{"formula": "Co4Si5", "sg": "P2_1/m", "case": "Fe(Co) (site 1 of 4), 1 in 16", "xc": "DFT-HSE06", "density of states within about 0.4 eV of the Fermi level [states/eV per atom]": 0.150}
{"formula": "Au7Ag3", "sg": "C2/m", "xc": "DFT-r2SCAN", "density of states within about 0.4 eV of the Fermi level [states/eV per atom]": 0.251}
{"formula": "Fe3Al", "sg": "Fm-3m", "xc": "DFT-PBEsol", "density of states within about 0.4 eV of the Fermi level [states/eV per atom]": 1.050, "spin polarisation near the Fermi level [%]": -17.68, "largest spin moment on one atom [μB]": 2.343, "lab value": "ordered moment = 1.46 μB (D03, for Fe, Fe1 site)"}
{"formula": "MgAg2AsS4", "sg": "I-4", "case": "neutral Mg vacancy, 32-atom cell", "xc": "DFT-PBEsol", "density of states within about 0.4 eV of the Fermi level [states/eV per atom]": 0.279}
{"formula": "Mo2Ir3Co3", "sg": "P-6m2", "case": "Ru substituting for Co, 1 in 9", "xc": "DFT-HSE06", "remark": "doubtful: the cell isn't fully relaxed", "density of states within about 0.4 eV of the Fermi level [states/eV per atom]": 0.351, "spin polarisation near the Fermi level [%]": 2.12, "net spin moment of the cell [μB]": 11.89, "largest spin moment on one atom [μB]": 2.038}
{"formula": "Hf2CN", "sg": "Pmm2", "xc": "DFT (LDA)", "density of states within about 0.4 eV of the Fermi level [states/eV per atom]": 0.206}
{"formula": "TiPt2SSe5", "sg": "P3m1", "case": "V(Se)[0] (site 2 of 5), 36-atom cell", "xc": "r2SCAN+D3(BJ)", "density of states within about 0.4 eV of the Fermi level [states/eV per atom]": 0.252}
{"formula": "kotulskite (palladium monotelluride)", "sg": "P6_3/mmc", "case": "Se(Te), 1 in 16", "xc": "DFT-PBEsol", "density of states within about 0.4 eV of the Fermi level [states/eV per atom]": 0.517}